First-principles data

[DFT (PBEsol)] MnH2 [Pbcn], constrained to the MgH2 lattice: mean distance to the nearest neighbour = 1.842 Å, mean distance from the Mn site to its 6 nearest neighbours = 1.917 Å
[DFT (r2SCAN)] CuGePSe [R3m], under biaxial strain of +1.5% in the (10-10) plane, other dimensions fixed: mean distance to the nearest neighbour = 2.301 Å, shortest distance from Ge to its first shell of neighbours = 2.381 Å, longest distance from Ge to its first shell of neighbours = 2.446 Å
[DFT (PBEsol)] ErRbS2 [R-3m], +2% strain along the [1-100] axis, no transverse cell relaxation: mean distance to the nearest neighbour = 2.875 Å, shortest distance from Rb to its first shell of neighbours = 3.286 Å, longest distance from Rb to its first shell of neighbours = 3.327 Å
[hybrid DFT (HSE06)] ZnAuAgSiS4 [I-4], under biaxial strain of +2% in the (001) plane, other dimensions fixed: mean distance to the nearest neighbour = 2.291 Å, shortest distance from S to its first shell of neighbours = 2.156 Å, longest distance from S to its first shell of neighbours = 2.586 Å
[DFT (r2SCAN)] ZrFe2PbO6 [R32], constrained to the PbAl2ZrO6 lattice: mean distance to the nearest neighbour = 1.975 Å, mean distance from the Fe site to its 6 nearest neighbours = 1.940 Å
[DFT (PBEsol)] HgCoF2 [R-3m], noncollinear tetrahedral spin configuration: mean distance to the nearest neighbour = 2.249 Å
[DFT (r2SCAN)] Mg4LaAl3 [P4/mmm], -3% biaxial strain in the (100) plane, other dimensions held: mean distance to the nearest neighbour = 2.760 Å, shortest distance from Al to its first shell of neighbours = 2.437 Å, longest distance from Al to its first shell of neighbours = 2.774 Å
[r2SCAN+rVV10] Sn2TiTe2Se4 [C2/m], -3% biaxial strain in the (001) plane, other dimensions held: mean distance to the nearest neighbour = 2.638 Å, shortest distance from Sn to its first shell of neighbours = 2.671 Å, longest distance from Sn to its first shell of neighbours = 2.876 Å
[hybrid DFT (HSE06)] Cd3HgSe4 [R3m], constrained to the HgCd3S4 lattice: mean distance to the nearest neighbour = 2.554 Å, mean distance from the Se site to its 4 nearest neighbours = 2.556 Å
[DFT (r2SCAN)] CoHfGe [Pnma], under biaxial strain of +4.5% in the (010) plane, other dimensions fixed: mean distance to the nearest neighbour = 2.531 Å, shortest distance from Co to its first shell of neighbours = 2.433 Å, longest distance from Co to its first shell of neighbours = 2.585 Å
[DFT (r2SCAN)] Ga2CdGeAs4 [I-42m], constrained to the CdGa2SnAs4 lattice: mean distance to the nearest neighbour = 2.520 Å, mean distance from the Ge site to its 4 nearest neighbours = 2.489 Å
[DFT (r2SCAN)] BiAg6Au2 [Immm], +0.75% [100]/[001] shear strain: mean distance to the nearest neighbour = 2.852 Å, shortest distance from Au to its first shell of neighbours = 2.908 Å, longest distance from Au to its first shell of neighbours = 3.093 Å
[hybrid DFT (HSE06)] BaCa5O6 [C2/m], +3% biaxial strain in the (001) plane, other dimensions held: mean distance to the nearest neighbour = 2.403 Å, shortest distance from Ca to its first shell of neighbours = 2.350 Å, longest distance from Ca to its first shell of neighbours = 2.589 Å
[DFT (r2SCAN)] Pt6CrV [P4/mmm], under biaxial strain of +1.5% in the (001) plane, other dimensions fixed: mean distance to the nearest neighbour = 2.762 Å, shortest distance from Cr to its first shell of neighbours = 2.792 Å, longest distance from Cr to its first shell of neighbours = 2.797 Å
[r2SCAN+rVV10] SnTe [Pnma], +1% strain along the [010] axis, no transverse cell relaxation: mean distance to the nearest neighbour = 2.949 Å, shortest distance from Te to its first shell of neighbours = 2.949 Å, longest distance from Te to its first shell of neighbours = 2.997 Å
[DFT (r2SCAN)] Ba2AsVN4 [P4mm], on the lattice of Ba2SbVN4: mean distance to the nearest neighbour = 2.139 Å, mean distance from the As site to its 5 nearest neighbours = 2.122 Å